We ran r2SCAN with HSE06 band edges on Tb on Pd's site in ZnPdF6 (R-3) (in the growth that favours it most) (remark: further charges may be stable) and found that its energy of defect formation with the Fermi level at the gap centre is 2.24 eV.

We ran r2SCAN with HSE06 band edges on an O monovacancy (V(O)) in CNAS (Al₃Ca₃NbO₁₄Si₂) (Wyckoff 2d, x = 1/3, y = 2/3, z = 0.78) (remark: further charges may be stable) and found that its (2+/0) thermodynamic transition level above the valence band edge is 3.91 eV and its (2+/0) thermodynamic transition level below the conduction band edge is 1.68 eV.

We ran r2SCAN meta-GGA on a random alloy of (Sc₀.₃₇₅Gd₀.₆₂₅)₂O₃ (Ia3̄) and found that its energy of mixing is 43.3 meV per atom, its mixing enthalpy interaction parameter is 0.462 eV per shared site, its mass per unit volume is 6.49 g/cm^3 and its excess volume relative to Vegard's law is 0.1 %.

When the (010) surface of CaMg2Ga2N4 (Cm) (ending in CaMg2Ga2N4 over CaMg2Ga2N4, from the bulk band edges) is calculated with HSE06 hybrid DFT, the electron affinity is 2.3 eV.

We ran r2SCAN+rVV10 on PaS₄Sc (C2/m) and found that its monolayer thickness between outermost atomic centers is 2.82 angstrom, its strain ε of the layer when freed from the bulk is 0.0 %, its interlayer spacing in the crystal is 5.82 angstrom and its d_min (interlayer, atom to atom) is 3.73 angstrom.

When the (110) surface of Cu2InSeS2 (Cc) (ending in half a plane of S over Cu and S) is calculated with r2SCAN meta-GGA, the work function is 5.7 eV.

When a random alloy of Hf₀.₇₅Mo₀.₂₅O₂ (P2₁/c) is calculated with r2SCAN meta-GGA, the V/N is 11 Å³ per atom.

When a Se monovacancy (V(Se)) in Bi₄S₃Se₃ (Pmc2₁) (Wyckoff 2a (0, 0.05, 0.71), at the chemical potential limit that most favors the defect) is calculated with r2SCAN+rVV10 with HSE06 band edges (remark: further charges may be stable), the formation energy E_f of the defect with charge +2 for a Fermi level at the top of the valence band is -1.39 eV and the formation energy E_f of the defect with charge 0 for a Fermi level at the top of the valence band is 1.26 eV.

When the (010) facet of Ca₃Zn (Cmcm) (Ca termination above 2 Ca) is calculated with r2SCAN meta-GGA, the work function is 2.9 eV.

We ran r2SCAN meta-GGA on the (101̄0) facet of Al₃Ge₂PtSc₃ (P6̄2m) (Sc termination above Ge) and found that its half the trace of the surface stress tensor (tensile positive) is 1.5 N/m.

When Ga on Si's site in Ru2HfSi (Fm-3m) is calculated with HSE06 hybrid DFT, the (0/−) thermodynamic transition level above the valence band edge is 0.00 eV and the (0/−) thermodynamic transition level below the conduction band edge is 0.84 eV.

We ran r2SCAN+U on the (10-10) surface of Ba3Cr2WO9 (P63/mmc) (ending in 2 O over Ba2Cr2O2, from the bulk band edges) and found that its electron affinity is 2.1 eV.

When the (101̄) facet of monoclinic CaFeO₃ (2 O termination above O) is calculated with r2SCAN meta-GGA, the half the trace of the surface stress tensor (tensile positive) is 1.8 N/m.

We ran PBE0 on the F–vacancy complex (F(O)–V(O)) in cubic O₃Y₂ (remark: F_O–v_O(-1) has rearranged away from the named sites) and found that its (0/−) thermodynamic transition level above the valence band edge is 5.54 eV and its (−/2−) thermodynamic transition level above the valence band edge is 5.87 eV.

When a random alloy of Al₀.₇₅Sc₀.₂₅F₃ (R3̄c) is calculated with r2SCAN meta-GGA, the mean nearest-neighbor Al–F bond distance is 1.81 angstrom and the mean nearest-neighbor Sc–F bond distance is 1.99 angstrom.

We ran r2SCAN meta-GGA on the (110) facet of Pt₄Rh (I4/m) (a half layer of Rh termination above Pt) and found that its work function is 5.0 eV.